Simulation summary

| crystal | symmetry | system | measured | functional | remark | result |
|---|---|---|---|---|---|---|
| Pt3Zn | - | (111) surface slab, ~9 Å thick | - | DFT-PBEsol | - | lattice constant a 5.472 Å; mean distance to the nearest neighbour 2.702 Å; height between the outermost atoms 6.816 Å |
| BiSbTe3 | - | neutral tellurium vacancy (next to 2 Bi and 1 Sb) in a sheet, 20-atom simulation cell, with respect to the elemental phases | - | DFT-PBEsol | - | formation energy 1.2 eV |
| hexagonal MoNbS4 | P-6m2, #187 | substitutional arsenic on the sulfur site (next to 3 Nb), 1 out of 16 | - | PBE+D3(BJ) | - | substitution energy 2.2 eV |
| rhombohedral MoN3W2 | R32, #155 | substitutional carbon on the nitrogen site, 1 out of 12 | - | DFT-r2SCAN | - | density of states within about 0.4 eV of the Fermi level 0.501 states/eV per atom |
| arsenopyrite (AsFeS) | - | neutral arsenic vacancy, 36-atom simulation cell, with respect to the elemental phases | - | DFT-PBEsol | - | formation energy 3.2 eV |
| (10-10) hexagonal In surface | P6_3/mmc, #194 | 8.6 Å thin film | In (I4/mmm): work function 4 eV | optB88-vdW | - | work function 4.1 eV |
| ilmenite-type GeO3Zn | - | substitutional gallium on the germanium site, Ga doping level: 12.5% | - | DFT-PBE | - | lattice constant a 5.059 Å; lattice constant c 14.03 Å; mean distance from the doped site to its 6 nearest neighbours 2.013 Å; change in volume per atom 0.173 % |
| 3R-MoS2 | R3m, #160 | freestanding sheet, 2 ML | - | HSE06@PBE | - | theoretical band gap 1.8 eV |
| MgTa2O6 | Pmn21 | (110) surface, 8.9 Å film | - | DFT-PBEsol | - | mean distance to the nearest neighbour 1.873 Å; distance between the film's outermost nuclei 9.450 Å; shortest distance between two atoms 1.726 Å |
| (010) monoclinic ordered Cd0.25Zn0.75O surface | Cm, #8 | 6.6 Å thin film | - | DFT-PBEsol | - | electron affinity 4.9 eV |
| hexagonal ordered Hf0.5Zr0.5N | P-6m2, #187 | - | - | PET-OMAD-S (machine-learned potential) | - | bulk modulus 236 GPa |
| orthorhombic AlCuTa2 | Pmmm, #47 | neutral interstitial oxygen atom, 32-atom simulation cell, with respect to the elemental phases | - | DFT-PBEsol | - | formation energy -2.0 eV |
| monoclinic GeHfN8Sn4 | Pm, #6 | - | - | DFT-PBEsol | doubtful | hole mass (harmonic mean over directions) 1.483 m_e |
| hexagonal MoNbSe4 | P-6m2, #187 | neutral selenium-on-niobium antisite defect, 24-atom supercell | - | GFN1-xTB (tight binding) | - | density of states within about 0.4 eV of the Fermi level 0.459 states/eV per atom |
| (100) monoclinic C5HfTa4 surface | C2/m, #12 | 9.1 Å thin film | - | PET-MAD-S 1.6 (machine-learned potential) | - | surface energy 3.8 J/m2 |
| (0001) α-quartz O2Si surface | P3_121, #152 | 9.1 Å thin film | bulk O2Si (quartz, P3121): band gap 9.0 eV (approximate) | HSE06@PBE | - | theoretical band gap 5.6 eV |
| (100) tetragonal O2Zr surface | P4_2/nmc, #137 | 5.4 Å thin film | - | DFT-HSE06 | - | ionization potential 5.9 eV |
| monoclinic AlAs2Ga2InP2 | Pm, #6 | - | - | PBE+D3 | doubtful: it includes the strain energy of another functional's geometry | energy of mixing from Ga3AlP2As2 and In3AlP2As2 in the Pm structure 18.76 meV/atom |
| trigonal Mo2Se7TeW2 | P3m1, #156 | neutral tungsten vacancy (site 2 of 2), 36-atom simulation cell, with respect to the elemental phases | - | DFT-PBEsol | doubtful: it includes the strain energy of another functional's geometry | formation energy 4.9 eV |
| trigonal SSeSn | P-3m1, #164 | substitutional arsenic on the selenium site, 1 out of 8 | - | PBE+D3(BJ) | doubtful | lattice constant c 11.84 Å |
| (10-10) trigonal CHfN2Nb2 surface | P-3m1, #164 | 8.2 Å thin film | - | vdW-DF-C09 | - | theoretical band gap 0.0 eV |
| (11-20) rhombohedral GaIn2N4Sc surface | R-3m, #166 | 8.0 Å thin film | - | SevenNet-l3i5+D3(BJ) (machine-learned potential) | - | surface energy 1.8 J/m2 |
| ScGaF6 | R-3 | - | - | PET-MAD-S 1.6 (machine-learned potential) | - | transverse speed of sound in a polycrystal 2.907 km/s; elastic Debye temperature 396.6 K |
| orthorhombic GeSc2SeTe3 | Imm2, #44 | - | - | DFT-PBEsol | - | formation energy -0.9 eV/atom |